Crystal & System & Theory & Remark & Core-level Mg 2p3/2 binding-energy shift (relative to the substrate's own line) [eV] \\
\hline
hydroxylated (111) surface of MgO with a bridging OH coverage of 13.1 nm⁻² & Mg atom (bonded to 3 O of the surface) of the adsorbed product of the step O-H* + O-Mg(C5H5)* → (O)2Mg* + CpH (earlier: MgCp2 binds at O-H and loses Cp as CpH), coverage 1.09 × 10¹⁴ cm⁻² & HSE06 ΔSCF on r2SCAN+rVV10 geometries & its lab check passed, but had no case like this; the product may have lower forms & 1.82 \\